Computed values

We ran HSE06 ΔSCF on r²SCAN+rVV10 geometries on a C atom (in CH3; bonded to 3 H, and to C of the surface) of reacted AlMe2Cl (split into CH3AlCl (on O) and C2H6 (with CH3 from the slab, with no bond to the surface)) on α-cristobalite SiO2(101) with 4.9 OCH3 per nm² (coverage 0.61 per nm²) (remark: its lab check passed, but had no case like this; other products may be lower) and found that its core-level C 1s binding energy (from the vacuum level of the adsorbate-free surface, calibrated to one measured line) is 289.00 eV.

We ran PBEsol ΔSCF on r²SCAN+rVV10 geometries on a C atom (in C6H17HfN2O; bonded to 2 H, N and C; 2.5 Å above the adsorbate-free surface's top heavy atom) of the adsorbed product of the step O-Hf(NEtMe)3* + H2O → O-Hf(NEtMe)2(OH)* + HNEtMe (earlier: Hf(NEtMe)4 binds at O-H and loses NEtMe as HNEtMe) on a-HfO2 functionalized with OH at 6.7 groups/nm² (coverage 0.84 × 10¹⁴ cm⁻²) (remark: its lab check passed, but had no case like this; one small patch, and a learned potential made the glass; the product may have lower forms) and found that its core-level C 1s binding energy (from the vacuum level of the adsorbate-free surface, calibrated to one measured line) is 289.74 eV.

When a C atom (bonded to 3 H and Ga; C-Ga 2.00 Å; one of 2 alike) of intact adsorbed GaMe3 on β-Si3N4(10-10) termination carrying 4.5 NH2 + 4.5 NH per nm² (coverage 0.76 × 10¹⁴ cm⁻²) is calculated with r²SCAN ΔSCF on r²SCAN+rVV10 geometries (remark: its lab check passed, but had no case like this), the core-level C 1s binding energy (from the vacuum level of the adsorbate-free surface, calibrated to one measured line) is 287.65 eV.

When a C atom (bonded to 3 C) of intact adsorbed Ru(EtCp)2 on bare Cu(100) slab (coverage 0.99 × 10¹⁴ cm⁻²) is calculated with PBEsol ΔSCF on r²SCAN+rVV10 geometries (remark: its lab check passed, but had no case like this; partly dissociated, with a bond stretched by over 18%), the core-level C 1s binding energy (from the Fermi level, calibrated to one measured line) is 284.60 eV.

We ran RPBE ΔSCF on r²SCAN+rVV10 geometries on a C atom (in C5H5; bonded to H and 2 C, and to Ir of the surface; one of 5 alike) of reacted MgCp2 (split into C5H5Mg (on Ir) and C5H5 (on Ir)) on bare Ir(111) slab (coverage 0.98 × 10¹⁴ cm⁻²) (remark: its lab check passed, but had no case like this; other products may be lower) and found that its core-level C 1s binding energy (from the Fermi level, calibrated to one measured line) is 284.22 eV.

When a C atom (in C8H24N4Ta; bonded to 3 H and N; one of 8 alike) of the adsorbed product of the step O-H* + Ta(NMe2)5 → O-Ta(NMe2)4* + HNMe2 on surface-hydroxylated m-ZrO2(001) (7.5 OH_br/nm²) (coverage 0.93 × 10¹⁴ cm⁻²) is calculated with r²SCAN ΔSCF on r²SCAN+rVV10 geometries (remark: its lab check passed, but had no case like this; the product may have lower forms), the core-level C 1s binding energy (from the vacuum level of the adsorbate-free surface, calibrated to one measured line) is 290.30 eV.

When a C atom (bonded to 2 H, N and C) of intact adsorbed (3-aminopropyl)triethoxysilane on bare Mo(110) slab (coverage 0.65 × 10¹⁴ cm⁻²) is calculated with PBEsol ΔSCF on r²SCAN+rVV10 geometries (remark: its lab check passed, but had no case like this), the core-level C 1s binding energy (from the Fermi level, calibrated to one measured line) is 286.18 eV.

When a C atom (bonded to H, O and 2 C) of intact adsorbed iPrOH on bare h-La2O3(0001) (coverage 0.83 × 10¹⁴ cm⁻²) is calculated with PBEsol ΔSCF on r²SCAN+rVV10 geometries (remark: its lab check passed, but had no case like this; a little less sure, as it converged slowly), the core-level C 1s binding energy (from the vacuum level of the adsorbate-free surface, calibrated to one measured line) is 291.09 eV.

When a C atom (in CO; bonded to O, and to Al of the surface) of reacted CO2 (split into O (on Al) and CO (on Al)) on bare Al(111) (coverage 0.91 per nm²) is calculated with RPBE ΔSCF on r²SCAN+rVV10 geometries (remark: its lab check passed, but had no case like this; other products may be lower), the core-level C 1s binding energy (from the Fermi level, calibrated to one measured line) is 285.62 eV.

When a C atom (in C2H3O2; bonded to 2 O and C) of reacted acetic acid (split into C2H3O2 (on Al) and H (on O)) on OH/H2O-terminated AlN(0001) (3:1, one adsorbate on each top Al atom) (coverage 1.00 × 10¹⁴ cm⁻²) is calculated with HSE06 ΔSCF on r²SCAN+rVV10 geometries (remark: its lab check passed, but had no case like this; the slab has an unscreened polarization field; the surface is metastable, as it has a lower form; the slab's own field lowers the top's lines by roughly 0.55 eV against the substrate's; other products may be lower; less sure, as electrons probably drifted into a level that the hole pulls down), the core-level C 1s binding energy (from the vacuum level of the adsorbate-free surface, calibrated to one measured line) is 294.27 eV.

When a C atom (in C8H21N2Si; bonded to N and 3 C; one of 2 alike) of reacted SiH2(NHtBu)2 (split into C8H21N2Si (on Cu and O) and OH (with O from the slab, with no bond to the surface)) on bare Cu2O(111) (coverage 0.81 per nm²) is calculated with HSE06 ΔSCF on r²SCAN+rVV10 geometries (remark: its lab check passed, but had no case like this; another termination may be more stable; the surface is metastable, as it has a lower form; includes a rearrangement of the slab; other products may be lower), the core-level C 1s binding energy (from the vacuum level of the adsorbate-free surface, calibrated to one measured line) is 291.74 eV.

We ran RPBE ΔSCF on r²SCAN+rVV10 geometries on a C atom (in C4H10AlO; bonded to 3 H and Al) of the adsorbed product of the step AlMe2(OiPr) → AlMe(OiPr)* + Me* on clean TiN(100) (coverage 0.86 × 10¹⁴ cm⁻²) (remark: its lab check passed, but had no case like this; the program warned about the relaxation's electronic state; the product may have lower forms; the hole is probably overscreened in this small cell) and found that its core-level C 1s binding energy (from the Fermi level, calibrated to one measured line) is 284.73 eV.